compound & symmetry & case & method & remark & isotropic ¹¹⁵In hyperfine coupling a [MHz] & axial ¹¹⁵In hyperfine coupling b (A∥ = a + 2b) [MHz] \\
\hline
zinc-blende InP & F-43m & vacancy of In next to a vacancy of P, charge +1, spin 1/2, about Cs symmetry, nucleus: In with 4 P at 2.52 to 2.62 Å, 6.36 Å from the atom with the most spin, mean of 2 alike & hybrid DFT (HSE06) & the isotropic part lacks core polarization & 35.1 & 3.98 \\
InGaZnO4 & P2/m & Ga on Zn's site next to a vacancy of Zn, Ga and Zn ordered in rows, charge 0, spin 1/2, about Cs symmetry, nucleus: In with 6 O at 2.12 to 2.22 Å, 2.22 Å from the atom with the most spin & DD-PBE0 on HSE06 geometries & this charge is never the stable one; the isotropic part lacks core polarization & -142 & 0.24 \\